Formula	Space group	Functional	Result
ZrCoTlSe3	P2_1/m, No. 11	r²SCAN+rVV10	field gradient Vzz (Zr) -2.30 ×10²¹ V/m²; field gradient's asymmetry (Zr) 0.14; quadrupole coupling size (Zr) 9.78 MHz; highest NQR line (Zr) 2.92 MHz
Ca6N3H2I	P-3m1, No. 164	r²SCAN+SOC	valence spin splitting 0.00 meV; valence spin splitting coefficient α 0.00 eV Å; conduction spin splitting 0.00 meV; conduction spin splitting coefficient α 0.00 eV Å